First-principles data

Crystal, Symmetry, Case, Functional, Computed energy gap at the surface [eV]
antimony pentafluoride (110), "C2/c, #15", "top layer F, then F, F, F and F", r2SCAN+rVV10, 4.79